At the r2SCAN level, TaNiGa (space group Imma) shows a magnetic moment of 0.08 μB/atom. At the r2SCAN+rVV10 level, Ba24YTh6PaS56 (space group Amm2, orthorhombic) shows a magnetic moment of 0.00 μB/atom. At the r2SCAN+U level, the (001) surface plane of copper manganese gallium oxide (CuMn2GaO6) (space group C2/c, monoclinic) (on: cation) (remark: with the H2O split) shows an adsorption energy of H2O on a metal or metalloid ion of -1.35 eV and an adsorption energy of CO on a metal or metalloid ion less that of H2O of -0.74 eV. At the r2SCAN level, GdCuHg7Zn7Se8S8 (001) (space group Cm, monoclinic) shows a surface energy of 0.35 J/m2. According to r2SCAN, ordered TiGe0.5Si1.5 (space group Pmma, orthorhombic) has a mean linear thermal expansion at 300 K in the full quasi-harmonic approximation by r2SCAN of 10.4 10⁻⁶/K and a share of the positive part of the expansion at 300 K that modes with a negative Grüneisen parameter cancel, by r2SCAN of 0.00 %. At the HSE06 level, ordered PbZr0.75Ti0.25O3 (space group I4mm, tetragonal) shows a calculated band gap of 3.27 eV. According to r2SCAN, the (0001) surface plane of yttrium platinum boride (YPt4B) (space group P6/mmm, hexagonal) has a surface energy of 1.58 J/m2. According to r2SCAN+rVV10, lanthanum sesquisulfide (space group I-42d, tetragonal) has a mean surface energy of the equilibrium shape of 0.89 J/m², a share of the equilibrium shape on its main form of face of 32 %, a flatness of the equilibrium shape of 1.03, an elongation of the equilibrium shape of 1, a sphericity of the equilibrium shape of 0.97 and a formation energy of a 5 nm particle of -2.348 eV per atom. According to r2SCAN, against HSE06's band edges, interstitial F in Sc2WO6 (space group P42/mnm) has a defect's donor level, below the conduction-band bottom of 2.57 eV, a defect's acceptor level, above the valence-band top of 1.36 eV and a defect's deepest level, from the nearer band edge of 1.36 eV. According to r2SCAN, SrVTeO6 (space group P312, trigonal) has a largest atomic moment of 0.78 μB, a magnetisation of 0.00 T and a lead of parallel spins over the best other order of -7 meV per magnetic atom. According to r2SCAN, the (101) surface plane of niobium cobalt nickel silicide (Nb3Co2NiSi3) (space group Pnma, orthorhombic) has a surface energy of 2.76 J/m2. According to PBEsol, the (10-11) surface plane of tungsten cobalt germanide (W2Co3Ge) (space group P63/mmc, hexagonal) (no spin) has a surface energy of 3.04 J/m2.